crystal & symmetry & system & method & result \\
\hline
hexagonal Zr$_5$Si$_3$N & P6$_3$/mcm & Sb-on-Si substitution (Sb$_\text{Si}$), 1 in every 12 substituted & r2SCAN+SOC & density of states within about 0.4 eV of the Fermi level 0.399 states/eV per atom \\
tetragonal ScZr$_2$InN & P4/mmm & neutral N vacancy defect (Vac$_\text{N}$), 30-atom supercell & r²SCAN & density of states within about 0.4 eV of the Fermi level 0.653 states/eV per atom \\
Y3Ir2In4 & P-6 & - & LDA & density of states within about 0.4 eV of the Fermi level 0.581 states/eV per atom \\
tetragonal Ta$_5$Cu$_4$Ge$_4$ & I4/m & - & GGA-PBEsol & density of states within about 0.4 eV of the Fermi level 0.295 states/eV per atom; shear modulus (Hill average) 92.44 GPa; Young's modulus (Hill average) 239.9 GPa; elastic constant C11 293.2 GPa; elastic constant C12 158.9 GPa; elastic constant C13 145.9 GPa \\
tetragonal SrLa$_4$ & I4/mmm & Eu-on-Sr substitution (Eu$_\text{Sr}$), 1 in every 5 substituted & GGA-PBEsol & density of states within about 0.4 eV of the Fermi level 1.658 states/eV per atom; spin polarisation near the Fermi level 8.62 %; net spin moment of the cell 7.288 μB; largest spin moment on one atom 7.078 μB \\
monoclinic Hf$_3$Zr$_3$B$_3$N$_2$ & Cm & - & r²SCAN & density of states within about 0.4 eV of the Fermi level 0.350 states/eV per atom; energy of mixing from Zr6B3N2 and Hf6B3N2 in the C2/m structure 3.355 meV/atom \\
tetragonal LuCu$_2$Si$_2$ & I4/mmm & neutral Si vacancy defect (Vac$_\text{Si}$), 25-atom supercell & GGA-PBEsol & density of states within about 0.4 eV of the Fermi level 0.298 states/eV per atom \\
Ir8NbSn15 & F-43m & - & HSE & density of states within about 0.4 eV of the Fermi level 0.319 states/eV per atom \\